DFT results

When SnGe2SiO8 in P3 (at 15 GPa) is calculated with PBEsol, the harmonic average of the effective mass of holes over crystal directions is 1.391 mₑ.

When AgScTa₂O₇ in P4/mmm, no. 123 is calculated with PBEsol, the harmonic average of the effective mass of holes over crystal directions is 1.153 mₑ.

When Mg₂HfGeO₆ in R3, no. 146 is calculated with RPBE (remark: doubtful), the harmonic average of the effective mass of holes over crystal directions is 5.059 mₑ.

We ran LDA on HfWO₅ in Pmn2₁, no. 31 (remark: doubtful) and found that its harmonic average of the effective mass of holes over crystal directions is 1.516 mₑ.

When InGaN₂ in Cm, no. 8 ((010) plane strained biaxially by -1.5%) is calculated with PBEsol, the harmonic average of the effective mass of holes over crystal directions is 0.203 mₑ, the strain energy is 5.690 meV atom⁻¹ and the average in-plane stress (tensile positive) is -4.426 GPa.

When Y2AlN3 in R3 is calculated with PBEsol (remark: doubtful), the harmonic average of the effective mass of holes over crystal directions is 0.887 mₑ.

We ran optB88-vdW on CsRbSnF₆ in P3m1, no. 156 (remark: doubtful) and found that its harmonic average of the effective mass of holes over crystal directions is 8.088 mₑ.

When bayerite H₃AlO₃ ((100) plane strained biaxially by -2%) is calculated with PBE+D3(BJ), the harmonic average of the effective mass of holes over crystal directions is 1.387 mₑ, the strain energy is 4.861 meV atom⁻¹ and the average in-plane stress (tensile positive) is -4.902 GPa.

When spinel CdAl2S4 in Fd-3m is calculated with optB88-vdW, the harmonic average of the effective mass of holes over crystal directions is 0.707 mₑ.

We ran PBE on Ge₂Si₃O₁₀ in C2, no. 5 and found that its harmonic average of the effective mass of holes over crystal directions is 2.354 mₑ.

When RbCdF3 in Pm-3m (-2.25% biaxial strain in the (110) plane, other dimensions held) is calculated with PBE (remark: doubtful), the harmonic average of the effective mass of holes over crystal directions is 0.973 mₑ.

When Mg₈S₇Se in P3m1, no. 156 (uniaxial strain ε = -1% along [0001]) is calculated with PBEsol, the harmonic average of the effective mass of holes over crystal directions is 0.727 mₑ, the strain energy is 0.475 meV atom⁻¹ and the σ_uniaxial (tensile > 0) is -0.649 GPa.

We ran PBEsol on TiWO₅ in I4mm, no. 107 (remark: doubtful) and found that its harmonic average of the effective mass of holes over crystal directions is 1.416 mₑ.

We ran PBE on Bi3AsO7 in P-1 and found that its harmonic average of the effective mass of holes over crystal directions is 1.917 mₑ.

When Tl₃VSe₄ in I4̄3m, no. 217 is calculated with r²SCAN+rVV10 (remark: doubtful), the harmonic average of the effective mass of holes over crystal directions is 0.861 mₑ.

We ran r²SCAN+rVV10 on GeZnO₂ in P4mm, no. 99 (remark: doubtful) and found that its harmonic average of the effective mass of holes over crystal directions is 0.954 mₑ.

When ScAlO3 in Cm (-0.8% uniaxial strain along [100]) is calculated with PBEsol (remark: doubtful), the harmonic average of the effective mass of holes over crystal directions is 1.663 mₑ.

When ScInO₃ in C2/m, no. 12 is calculated with PBEsol, the harmonic average of the effective mass of holes over crystal directions is 2.646 mₑ.

We ran LDA on MgHgS₂ in P4̄m2, no. 115 (with the lattice vectors of CdHgS₂) and found that its harmonic average of the effective mass of holes over crystal directions is 0.278 mₑ.

When K₂Te₃ in Pnma, no. 62 (+1.2% shear, axes [010] and [001]) is calculated with BLYP, the harmonic average of the effective mass of holes over crystal directions is 1.332 mₑ.

We ran LDA on Na₃AlP₂ in C2/c, no. 15 ((001) plane strained biaxially by -1.5%) and found that its harmonic average of the effective mass of holes over crystal directions is 1.326 mₑ.

When HfSn₂N₄ in Pm, no. 6 is calculated with PBE (remark: doubtful), the harmonic average of the effective mass of holes over crystal directions is 1.608 mₑ.

When HfGeSi₂O₈ in Pmm2, no. 25 is calculated with r²SCAN+rVV10, the harmonic average of the effective mass of holes over crystal directions is 2.797 mₑ.

We ran PBE+D3 on Cs₂PbSnBr₅Cl in Amm2, no. 38 and found that its harmonic average of the effective mass of holes over crystal directions is 0.097 mₑ.